- carbon at the Σ17 (410)[001] symmetric tilt boundary in face-centered cubic copper, one solute atom per 0.79 nm²: DFT (r2SCAN) (remark: this method missed its lab check) E_seg,min (from a bulk Cu interstitial site, negative if bound) -1.00 eV
- H at the coincidence boundary between Cu (111) and 3C-SiC (-1-1-1) terminated by C, most stable interstitial site, one solute atom per 0.72 nm², matched at 13:9 surface cells, rotated by 13.9°, SiC strained by -1.4% and -1.4%: DFT (r2SCAN) (remark: not checked against measurements; an idealized interface, with no sites tried inside the SiC) solute binding energy relative to an interstitial site in bulk Cu, negative if bound -0.19 eV
- oxygen at the coincidence-lattice interface between the (001) faces of Cu and TiN, substituting for Cu 0.9 Å from the interface plane, one solute atom per 0.83 nm², matched at 13:9 surface cells, rotated by 33.7°, TiN strained by 1.5% and 1.5%: DFT (r2SCAN) (remark: not checked against measurements; an idealized interface, with no sites tried inside the TiN; the solute relaxes over 1 Å off that site) solute binding energy relative to an interstitial site in bulk Cu, negative if bound -2.12 eV
- N at the coincidence interface of Cu(111) with N-terminated WC-type TaN(0001), most stable interstitial site, one solute atom per 0.66 nm², matched at 4:3 surface cells, rotated by 30°, TaN strained by -0.6% and -0.6%: DFT (r2SCAN) (remark: not checked against measurements; an idealized interface, with no sites tried inside the TaN) solute binding energy relative to an interstitial site in bulk Cu, negative if bound -0.06 eV